Calculations on W diffusion along the Σ3 (110) twist grain boundary in bcc Mo with RPBE (remark: the same calculation in r2SCAN missed its lab check) yield an E$_{m}$ of the substitutional W–Mo vacancy pair along [1$\bar{1}$2] of 1.22 eV and an E$_{m}$ of the substitutional W–Mo vacancy pair along [1$\bar{1}$$\bar{1}$] of 1.06 eV.